First-principles data

r2SCAN+rVV10 run on CuPd (110) on Mo2N (100) finished: interfacial work of separation = 3.34 J/m², W_adh (upper limit 2 × metal surface energy) = 3.34 J/m², contact angle θ = 44 degrees, separation between the metal and substrate slabs = 2.21 angstrom
r2SCAN+rVV10 run on Pnma NiGe(001) on I41/a CaZnF4(001) (remark: this method failed a lab check: work of separation) finished: interfacial work of separation = 0.59 J/m²